Calculated properties

HISS gives substitutional chlorine (ClSi) in diamond cubic Si (total spin moment of 1 μB in the +2 charge state and 0 μB in the +1 charge state) (remark: the spin is unsure; may be a broken-symmetry spin state; such values missed their lab check) a Franck–Condon relaxation energy in charge state +2 after a vertical transition from charge state +1 of 0.15 eV, a dimensionless Huang–Rhys coupling constant S for the defect relaxing in charge state +2 from its charge +1 geometry of 10, an effective phonon frequency ħΩ for charge state +2 in the +2/+1 configuration coordinate diagram of 15 meV, a Franck–Condon relaxation energy in charge state +1 after a vertical transition from charge state +2 of 0.17 eV, a dimensionless Huang–Rhys coupling constant S for the defect relaxing in charge state +1 from its charge +2 geometry of 10 and an effective phonon frequency ħΩ for charge state +1 in the +2/+1 configuration coordinate diagram of 17 meV.

r2SCAN meta-GGA predicts that the 4H polytype of SiC (P6₃mc) with bismuth substituted for 6.25% of its carbon atoms (3.0×10²¹ dopants per cm³) (periodic supercell, dopant charge state q = 0, h site next to 4 Si, undoped r2SCAN cell parameters, site point group 3m, SOC not included) (remark: not checked against measurements; another form is close in energy, and other methods may prefer it; the valence band edge is ill-defined) has a calculated mean energy of the majority-spin Bi p level in the gap (above the valence band edge) of 0.21 eV, a calculated bottom of the majority-spin Bi p level in the gap (above the valence band edge) of -0.070 eV, a calculated top of the majority-spin Bi p level in the gap (above the valence band edge) of 0.50 eV, a degree of filling of the majority-spin bismuth p level in the forbidden gap of 100 % and a share on Bi of the majority-spin Bi p level in the gap of 33 %.

rev-vdW-DF2 predicts that H2 adsorbed on Ru(0001) precovered with 2.0 tmm per nm² (1.02 nm² cell, tmm: trimethylenemethane) has a shortest H–Ru bond length between adsorbate and surface of 1.71 Å and a r(H–H) within the adsorbate of 0.96 Å.

HSE06 ΔSCF on r²SCAN geometries predicts that an O atom (of a hydroxyl; neighbours Zn at 1.97 Å (which has 4 O), In at 2.12 Å (6 O); H at 0.971 Å; 0.97 Å from the defect) at interstitial H (charge +1; as a hydroxyl; nearest metals Zn at 2.4 Å, In at 2.7 Å, Zn at 2.9 Å, Ga at 3.0 Å and Zn at 3.0 Å) in a-InGaZnO4 model prepared by cooling at 3 K/ps (remark: a learned potential made the glass; includes a lasting rearrangement of the glass; without the cell's charged background, about 0.2 eV higher per unit of positive charge) has a ΔEB(O 1s) with respect to the pristine-film O average of 1.14 eV.

r²SCAN+rVV10 gives monoclinic (P21/c) ZrO2 with Ga on 6.25% of the cation sites and compensating vacancies on 1.56% of the O sites (stress-free, one quasi-random Zr30Ga2O63 cell) (remark: not checked against measurements) a relative energy (polar Pca2_1 phase = 0) of -27.7 meV per formula unit.

B2GP-PLYP-D3(BJ)//ωB97X-D3(BJ) gives the gas-phase dissociative electron attachment e⁻ + ZnEt2(AsH3) → ZnEt(AsH3)⁻ (as loosely held pieces) + C2H5 (remark: not checked against measurements) a 0 K thermochemical threshold energy of 1.98 eV.

B2GP-PLYP-D3(BJ)//ωB97X-D3(BJ) predicts that the gas-phase ion-pair formation e⁻ + Ga(C5Me5)Me → GaMe⁺ + C5Me5⁻ + e⁻ (remark: not checked against measurements) has a 0 K thermochemical threshold energy of 7.68 eV.

B2GP-PLYP-D3(BJ)//ωB97X-D3(BJ) predicts that gaseous BrF5 (name: bromine pentafluoride) (remark: not checked against measurements) has an IE_v of 13.65 eV, an ionization energy (adiabatic) of 13.08 eV, an EA (vertical) of 1.41 eV and an AEA of 3.72 eV.

r2SCAN meta-GGA predicts that Bi interstitial in a-Si3N4 (charge state +2, averaged over the lowest-energy site in each cell) (remark: a learned potential made the glass; the guest binds to a flaw of the glass in some cells) has a net Bader charge of Bi of 1.21 e and a net spin moment of 1 μ_B.

transition-state theory on HSE06-D3(BJ)//r²SCAN+rVV10 predicts that tricarbonyl(trimethylenemethane)ruthenium adsorbed on a full inhibitor layer of butylphosphonic acid (bound by BuPO3H2 + OH* → PC4H10O3* + H2O; 4.5 per nm²) on m-ZrO2(-111) hydroxylated with 4.5 bridging OH nm⁻² (in-plane cell area 1.33 nm²) (remark: not checked against measurements; the reference layer relaxed to a lower form; with estimated vibrations) has an Arrhenius desorption activation energy of the intact molecule at 250 °C of 0.48 eV, a 150 °C rate constant for desorption as the intact molecule, as log10(k/s⁻¹) of 11.8 and a 250 °C rate constant for desorption as the intact molecule, as log10(k/s⁻¹) of 12.9.

harmonic transition-state theory on optB88-vdW//rev-vdW-DF2 predicts that the reaction RhI2* → RhI* + I* on Rh(111) (remark: the same calculation in rev-vdW-DF2 missed its lab check on barriers; the saddle has no imaginary mode on a rigid slab) has a log10(kf/s⁻¹) at 200 °C of 9.0, a log10(kf/s⁻¹) at 300 °C of 9.6, a log10(kf/s⁻¹) at 400 °C of 10.0 and a log10 of the reverse rate constant in s⁻¹ at 300 °C, per site at unit coverages of 11.9.

LAK ΔSCF on r²SCAN geometries predicts that an In atom (neighbours O at 2.04, 2.08, 2.17, 2.17 and 2.27 Å; nearest metal Zn at 3.06 Å) in amorphous In-Ga-Zn oxide (In:Ga:Zn = 5:1:6) (defect-free, quenched sample 1) (remark: not checked against measurements; a learned potential made the glass) has a ΔEB(In 3d) with respect to the pristine-film In average of 0.00 eV.

r²SCAN+rVV10 predicts that the reaction Ge-H* + Hf(NMe2)4 → Ge-Hf(NMe2)3* + HNMe2 (ligand exchange on a hydrogen-ended surface) on Ge(100)-(2×1), with one H on each dimer atom (1.28 nm² cell) (remark: not checked against measurements) has an Ea (relative to the adsorbed state) of 0.27 eV, a saddle-point energy relative to the separated reactants of -0.42 eV, an energy barrier of the reverse surface reaction, from adsorbed products of 0.47 eV and an energetic span of the reaction path, desorption included (largest rise from any state to a later one) of 0.40 eV.

rev-vdW-DF2 predicts that SiH3N(CH3)2 adsorbed on Ni-terminated δ-Ni2Si(100) (axes b < a < c) precovered with 1.3 iPr-amd per nm² (1.57 nm² cell, iPr-amd: N,N'-diisopropylacetamidinate) (remark: this method missed its lab check on clean surfaces; the surface itself rearranges; the layer rearranges into a higher form than its reference, and a lower one may exist; an adsorbed state may be short-lived; it may split as it lands; the clean surface's cell may differ in width) has a change in E_ads with respect to the pristine surface (positive = less strongly bound) of 0.57 eV.

PBEsol on rescaled r²SCAN geometries gives interstitial boron (B(i)) in orthorhombic RhSi (Pnma, orthorhombic) (most stable site, B taken from α-rhombohedral B) (remark: not checked against measurements) a solution energy E_sol excluding zero-point energy of 1.39 eV.

r²SCAN+rVV10 predicts that an orthorhombic (Pca2_1) Hf0.5Zr0.5O2(001) ferroelectric capacitor with W(110) electrodes at zero bias (8 cation planes thick, ordered alloy, bcc W strained to fit the film, abrupt single-domain model, polarization counted from cubic fluorite, with 1/2 O removed and 1/2 F added for each outermost cation at its top interface, polarized away from the top interface, at the interface that the polarization points away from) (remark: not checked against measurements) has a greatest out-of-plane protrusion of the film's O atoms past its interfacial cation layer of 1.31 Å.